Simulation summary

Q: What does DFT-r2SCAN give for In2GaN3 (P3m1)?
A: The Debye temperature (elastic) is 428.1 K.

Q: What does DFT-PBE give for Na$_{2}$HgO$_{2}$ (I4/mmm) (+1.6% biaxial strain in the (001) plane) (remark: doubtful)?
A: The orientationally averaged effective hole mass (harmonic average) is 1.952 m₀.

Task: estimate the MACE-MPA-0 (machine-learned potential) result for MgIrP2 (R3m) (remark: doubtful: it relaxed to a cell whose proportions differ from the given one's by over 8%).
Answer: cell volume per atom 20 Å³ per atom

Task: estimate the PBE+U result for Cu$_{3}$CrMn$_{2}$O$_{6}$ (C2/m).
Answer: cell volume per atom 12 Å³ per atom

Task: estimate the PET-OMat-S+D3(BJ) (machine-learned potential) result for ordered In$_{0.5}$Ga$_{0.5}$As (Cm) (+0.8% uniaxial strain along [010]).
Answer: cell volume per atom 26 Å³ per atom

Task: estimate the DFT-PBEsol result for γ-In2Se3 (P61).
Answer: unit-cell parameter a 7.154 Å, lattice parameter c 19.44 Å, theoretical density 5.396 g/cm³ and average nearest-neighbour interatomic distance 2.589 Å
In the lab, In2Se3 (P61) shows a = 7.11, c = 19.34 Å (γ). In the lab, In2Se3 (hexagonal) shows a density of 5.8 g/cm³ (298 K).

Q: What does AM05 give for TaSiC2 (P3m1) (-1.2% biaxial strain in the (0001) plane)?
A: The N(E) within ~0.4 eV of E$_{F}$ is 0.293 states/eV per atom.

Q: What does DFT-PBE give for LiCuS (P-42m)?
A: The bulk modulus B$_{0}$ is 66 GPa.

Q: What does PET-MAD-S 1.6 (machine-learned potential) give for V6BiSb (P-6m2) (+3% biaxial strain in the (11-20) plane)?
A: The cell volume per atom is 16 Å³ per atom.

Task: estimate the TPSS result for SnGe2O6 (C2) (-1.2% biaxial strain in the (001) plane).
Answer: theoretical VBM–CBM gap 2.7 eV

Q: What does DFT (LDA) give for AgSbO$_{2}$ (Pmc2$_{1}$)?
A: The enthalpy of formation is -0.8 eV/atom.

Q: What does DFT-PBE give for IrRh$_{2}$Co$_{9}$ (P-62m)?
A: The unit-cell parameter a is 4.502 Å, the lattice parameter c is 8.191 Å, the theoretical density is 10.72 g/cm³, the average nearest-neighbour interatomic distance is 2.500 Å, the distance from rhodium to the closest atom in its first coordination shell is 2.599 Å and the d$_{max}$ from Rh to its first coordination shell is 2.612 Å.